bare, unpassivated (-111) surface of the monoclinic polymorph of ZrO<sub>2</sub>, surface O atom (bonded to 2 Zr, and to Ta of the adsorbate; 0.1 Å above the adsorbate-free surface's top heavy atom) beside reacted Ta(NtBu)(NEt2)3 (split into C12H29N3Ta (on O and Zr) and C4H10N (on Zr)), surface concentration Γ = 0.56 nm⁻²; HSE06 ΔSCF on r2SCAN+rVV10 geometries (remark: its lab check passed, but had no case like this; other products may be lower); O 1s binding energy (referenced to the vacuum level of the adsorbate-free surface, calibrated to one measured line): 536.03 eV; XPS chemical shift of O 1s from the substrate component: 0.85 eV
interstitial hydrogen near the interface of amorphous SiO<sub>2</sub> on (010) β-Ga<sub>2</sub>O<sub>3</sub>, 3.4 Å into the amorphous SiO2 from interface 1, bonded to 1 O at charge +1, bonded to 1 Si at charge -1, Fermi level at the VBM of β-Ga2O3, against H2 molecules; r2SCAN meta-GGA (remark: one site in one model; not checked against measurements); formation energy of the 0 charge state: 2.26 eV
S in place of one Si atom 4.6 Å below the Si/Ti-terminated C54-TiSi2(131) surface, axes a < b < c; RPBE on rescaled rev-vdW-DF2 geometries (remark: the same calculation in rev-vdW-DF2 missed its lab check on pure metals); substitutional formation energy E<sub>f</sub> (μ_S from gaseous H<sub>2</sub>S minus H<sub>2</sub>, μ_Si from bulk solid Si): 0.30 eV
gaseous ScCp2H, name: bis(cyclopentadienyl)hydridoscandium; ωB97M-V//ωB97X-D3(BJ); H 1s contribution to the orbital from which the electron is removed in vertical ionisation: 55 %; Sc 3d contribution to the orbital from which the electron is removed in vertical ionisation: 24 %; C 2p contribution to the orbital from which the electron is removed in vertical ionisation: 9 %; Sc 4s contribution to the orbital from which the electron is removed in vertical ionisation: 8 %; contribution from outside the free atoms' occupied shells to the orbital emptied by vertical ionisation: 4 %; rms radius of the orbital vacated by ionization without geometry relaxation: 1.6 Å
rhombohedral LaAlO<sub>3</sub>, vanadium replacing aluminum; DD-RSH-CAM (remark: this method missed its lab check on levels); zero-phonon energy for electron capture at a centre of charge +1: 3.44 eV; Franck-Condon shift d<sub>FC</sub> for capture of an electron by a center of charge +1: 1.15 eV; mean energy of the phonons coupled to electron capture by a center of charge +1: 90 meV; lower bound on the Huang–Rhys factor S for electron capture in charge state +1: 12.8; classical NMP barrier (e⁻ capture, initial charge state +1): 1.14 eV; luminescence peak if a centre of charge +1 captures an electron radiatively: 2.29 eV
regular Si-N bond near the Si<sub>3</sub>N<sub>4</sub>/Si(001) interface, 1.8 Å into the amorphous Si3N4 from interface 1, total charge 0, reaction: among the atoms of Si-N + H2O, a step that breaks Si-N and O-H and forms Si-O and N-H; HSE06 + transition-state theory with a kT/h prefactor (remark: one path at one site in one model; a more direct path may be much lower; more than one step, with one saddle converged; not checked against measurements); log10 of the zero-point-energy-corrected forward reaction frequency in Hz (s⁻¹) at 125 °C: -2.9; log10 of the zero-point-energy-corrected forward reaction frequency in Hz (s⁻¹) at 400 °C: 3.8; log10(k<sub>rev</sub>/s⁻¹) with zero-point energy correction at 125 °C: -6.0; log10(k<sub>rev</sub>/s⁻¹) with zero-point energy correction at 400 °C: 2.0
N-terminated ε-TaN(10-11) with subsurface interstitial B, B areal density 1.2 nm⁻², energetically preferred site between 2.15 and 4.3 Å deep; r2SCAN+rVV10 on rescaled rev-vdW-DF2 geometries (remark: the same calculation in rev-vdW-DF2 missed its lab check on pure metals); formation energy of absorbed B from gas-phase BH<sub>3</sub> with 3/2 H<sub>2</sub>(g) as by-product (negative means exothermic): 3.25 eV; energy referenced to boron adsorbed on the surface: 3.62 eV
diamond cubic Si in Fd-3m, Bi on Si's site next to interstitial Si, net spin 0 μB at charge +1 and 1 μB at charge 0, in a metastable form at charge 0; HSE06 hybrid DFT (remark: such values missed their lab check); FWHM at 0 K of the luminescence from electron capture by a centre of charge +1: 0.08 eV; emission FWHM at 0 K for hole capture in charge state 0: 0.09 eV
monoclinic Ga<sub>2</sub>O<sub>3</sub>, N<sub>O</sub>–S<sub>O</sub> center, O site (3 × Ga, 1.84–1.94 Å), q = +1; r2SCAN meta-GGA; q<sub>Bader</sub>(O) averaged over 2 atoms 3.6 Å from the defect center: -1.30 e; q<sub>Bader</sub>(O) averaged over 2 atoms 4.0 Å from the defect center: -1.28 e
otherwise clean Si0.75Ge0.25(001)-2×1, band of the Si-H stretch of SiH bonded to three Si (one mode per cell) at the reacting site before the step H* + H* → H2(g) (at the two atoms of one dimer (Si-H and Si-H)), A<sub>cell</sub> = 2.4 nm²; r2SCAN+rVV10; ⟨d⟩ of the stretching bonds: 1.491 Å; Cartesian IFC between the bonded atoms in the bond direction: 16.3 eV/Å²
Ge(111) with one F on each top Ge atom, etch step (*Ge)3GeF + MeOH(g) → (*Ge)3Ge(OCH3) + HF(g) (MeOH replacing F), A = 1.25 nm² per surface cell; transition-state theory on RPBE//r2SCAN+rVV10 (remark: r2SCAN+rVV10 missed its lab check on barriers); log10 r (r in s⁻¹ per free site) from the gas phase at 1 Torr, 25 °C: -9.8; log10 r (r in s⁻¹ per free site) from the gas phase at 1 Torr, 250 °C: -5.3; log10 r (r in s⁻¹ per free site) from the gas phase at 1 Torr, 600 °C: -2.7
GaN, Cd<sub>Ga</sub>–Li<sub>i</sub> center, charge +1, spin 1/2, about Cs symmetry, nucleus: N with 3 Ga at 1.94 to 1.95 Å and 1 Cd at 2.19 Å, with the most spin; HSE06 hybrid DFT; l = 1 component of the spin population in the atom's PAW sphere: 0.332 electrons
amorphous In-Zn mixed oxide with a molar In-to-Zn ratio of 1:5, O atom (bonded to 3 In and 1 Zn at 2.06 to 2.22 Å), quenched structure 4, no defects; r2SCAN with semicore states (remark: such values missed their lab check; a learned potential made the glass; the sign means little, as η is near 1); ¹⁷O quadrupolar coupling constant C_Q: 2.67 MHz
OH-bearing amorphous InGaZnO<sub>4</sub> in reconstructed form, with OH exchanged for Br at 6.9 per nm², recoil ejection of ZnBr from the surface, kick along the outward normal to the group ZnBr as a whole with ligands that it shared with its neighbours, which has 2 Zn-O, 1 Zn-Br, 1 Br-In and 1 Br-Zn bonds to the surface and whose Zn lies 1.66 Å below the highest atom, 1.16 nm² cell at 0 K; r2SCAN meta-GGA (remark: a learned potential made the glass); net Bader charge of the kicked zinc atom prior to recoil: 1.19 e; mean Bader charge on the bonded Br neighbors before the kick: -0.54 e; mean Bader charge on the bonded In neighbors before the kick: 1.70 e; mean Bader charge on the bonded O neighbors before the kick: -1.26 e; mean Bader charge on the bonded Zn neighbors before the kick: 1.22 e
periodic bulk crystal of SnF<sub>4</sub> in I4/mmm, etch reaction SnF4(s) + 3 H2O(g) → SnF(OH)3(g) + 3 HF(g); ωB97M-V//r2SCAN+rVV10 (remark: only r2SCAN+rVV10 has a lab check's verdict); ΔE<sub>overall</sub> per atom removed: 2.68 eV
4H-SiC, vanadium replacing silicon complexed with a carbon self-interstitial, 4H, q = -1, Si site with 4 C at 1.88–1.89 Å and C site with 4 Si at 1.89 Å; r2SCAN meta-GGA; net atomic charge from Bader analysis for one C atom 0.8 Å from the center of the defect: -0.75 e; mean net Bader charge of 3 carbon atoms located 2.2 Å from the center of the defect (algebraically lower of 2 site types there): -2.55 e; partial charge q from Bader analysis of one C atom 2.2 Å away from the defect center, the higher in signed value of 2 types there: -1.97 e; q<sub>Bader</sub>(Si) averaged over 6 atoms 3.1 Å from the defect center: 2.75 e; net atomic charge from Bader analysis for one C atom 3.3 Å from the center of the defect: -2.70 e; q<sub>Bader</sub>(Si) averaged over 3 atoms 3.3 Å from the defect center: 2.74 e